First-principles data

Calculations on a neutral antimony-on-sulfur antisite (site 3 of 3) in SbS (P-3m1) (36-atom cell) with PBEsol+D3(BJ) yield a calculated gap between the highest occupied and lowest unoccupied levels of 0.000 eV.

Calculations on vanadium-site gallium in VSnS2Se2 (P-3m1) (1 in 4) with LDA (remark: doubtful) yield a substitution energy E_sub of 1.21 eV.

With GGA-PBEsol, we obtain for a neutral copper monovacancy (12-fold site) in Zr5Cu3 (P4/mmm) (32-atom cell) (remark: doubtful: the cells may differ in a second way, such as a distortion that only some of them made, so their differences needn't come from the stated change) a density of electronic states g(E) within roughly 0.4 eV on either side of the Fermi level of 0.872 states/eV per atom.

With LDA, we obtain for the HfNiGe2 (100) surface (Pmn21) (5.8 Å film) a calculated energy band gap of 0.00 eV.

With GGA-PBEsol, we obtain for neutral interstitial fluorine in RbAgSiF6 (P312) (27-atom cell, from the pure elements) a defect formation energy of -1.34 eV.

Calculations on Nb substituting for W in Ra2ScWO6 (Fm-3m) (1 in 4) with GGA-PBEsol yield a density of electronic states g(E) within roughly 0.4 eV on either side of the Fermi level of 0.237 states/eV per atom.

Calculations on YZnSn2 (P4/nmm) with GGA-PBEsol yield a density of electronic states g(E) within roughly 0.2 eV on either side of the Fermi level of 0.412 states/eV per atom.

With HSE12s, we obtain for the SrCaSi (110) surface (F-43m) (10.4 Å film) an ionization energy of 3.22 eV.

Calculations on Pd8Al7Ir (P1) (middle pair) with PET-OMAD-S (machine-learned potential) (remark: doubtful: the cell, or its vacuum, may be too small for this result) yield an energy change ΔE on forming the pair from isolated defects of 0.050 eV.

Calculations on Nb3Mo3CN5 (P3m1) with r²SCAN yield a lattice parameter a of 2.948 Å and a cell parameter along the c axis of 16.55 Å.

With GW (G₀W₀@r²SCAN), we obtain for the (010) surface of IrPTe (Pca21) (6.1 Å film) a calculated energy band gap of 1.61 eV.

With HSE06, we obtain for Ba substituting for La in LaIr (P63/mmc) (1 in 16) a density of electronic states g(E) within roughly 0.4 eV on either side of the Fermi level of 0.300 states/eV per atom.

With HSE06, we obtain for a (100) thin film of Sr2RhCuO6 (about 10 Å thick, with S for the outermost O) a max. atomic spin moment m_s of 1.120 Bohr magnetons.

With r²SCAN, we obtain for germanium-site bismuth in ZnGeAs2 (P-4m2) (1 in 8) a density of electronic states g(E) within roughly 0.4 eV on either side of the Fermi level of 0.111 states/eV per atom.

With SG4, we obtain for ScLiHfSe4 (Imma) an enthalpy of formation of -1.43 eV/atom.

With WC, we obtain for copper-site zinc in LaCuCdAs2 (P3m1) (1 in 6) (remark: doubtful: it includes the strain energy of another functional's geometry) a substitution energy E_sub of 0.12 eV.

With GGA-PBEsol, we obtain for the Ru3Pt5 (110) surface (P4/mmm) (9.6 Å film) a γ_surf of 2.66 J/m^2.

Calculations on PdNiAuIn2 (P3m1) with BEEF-vdW yield a density of electronic states g(E) within roughly 0.2 eV on either side of the Fermi level of 0.424 states/eV per atom.

With GGA-PBEsol, we obtain for Mn2GaGe (I4mm) (remark: doubtful) a max. atomic spin moment m_s of 0.000 Bohr magnetons.

With GGA-PBEsol, we obtain for rock-salt AgCl (Fm-3m) a lattice parameter a of 5.448 Å. Measurements on it find a = 5.547 Å (sodium chloride structure).

With GGA-PBEsol, we obtain for Zr2RuGa8 (P4/mmm) a density of electronic states g(E) within roughly 0.4 eV on either side of the Fermi level of 0.372 states/eV per atom.

Calculations on Sn2Se3 (Pnma) with HSE03 yield a calculated E_g (direct) of 0.883 eV.

With HSE06, we obtain for the In5N2PAs2 (11-20) surface (R3m) (5.9 Å film) an E_vac − E_CBM of 4.33 eV.

With GGA-PBEsol, we obtain for MgBeGe2P3Sb (P1) (remark: doubtful) a static k value of 15.1.